First-principles data

At the r2SCAN level, LuInSe2 (R-3m) shows a ΔE_f of -1.44 eV/atom. According to phonons alone in PBEsol, with the spins held in order, at 300 K, Fe₅Co₄Al (No. 166) has a phonon-limited electrical resistivity at 300 K of 4.97 μΩ cm and an electron MFP for e-ph scattering ℓ_e-ph(300 K) of 36.1 nm. At the r2SCAN level, TiTaO₄ (No. 65) shows a ΔE_f of -3.15 eV/atom. At the r²SCANh level, BaTa₂O₆ (barium metatantalate) (No. 12) shows a ΔE_f of -3.23 eV/atom.